{"compound": "Sr₂TeSe", "space_group": "R3̄m", "method": "r2SCAN+rVV10", "Vzz at the Sr nucleus [×10²¹ V/m²]": 0.131, "(Vxx − Vyy)/Vzz at the Sr site": 0.00, "magnitude of the Sr quadrupole coupling constant [MHz]": 0.968, "highest Sr NQR frequency [MHz]": 0.161, "Vzz at the Te nucleus [×10²¹ V/m²]": 3.90, "(Vxx − Vyy)/Vzz at the Te site": 0.00}
{"compound": "InCdIBr₄", "space_group": "C2/m", "method": "r2SCAN+rVV10", "Vzz at the Cd nucleus [×10²¹ V/m²]": -2.80, "(Vxx − Vyy)/Vzz at the Cd site": 0.64, "Vzz at the In nucleus [×10²¹ V/m²]": 12.4, "(Vxx − Vyy)/Vzz at the In site": 0.89, "magnitude of the In quadrupole coupling constant [MHz]": 231, "highest In NQR frequency [MHz]": 35.9}
{"compound": "AlFe₆Ti₅", "space_group": "Immm", "method": "r2SCAN", "Vzz at the Al nucleus [×10²¹ V/m²]": -0.18, "(Vxx − Vyy)/Vzz at the Al site": 0.18, "magnitude of the Al quadrupole coupling constant [MHz]": 0.645, "highest Al NQR frequency [MHz]": 0.192}
{"compound": "InAu₅Pd₂", "space_group": "Pbam", "method": "r2SCAN", "Vzz at the Pd nucleus [×10²¹ V/m²]": -3.44, "(Vxx − Vyy)/Vzz at the Pd site": 0.07, "magnitude of the Pd quadrupole coupling constant [MHz]": 54.8, "highest Pd NQR frequency [MHz]": 16.4, "Vzz at the In nucleus [×10²¹ V/m²]": 6.53, "(Vxx − Vyy)/Vzz at the In site": 0.12}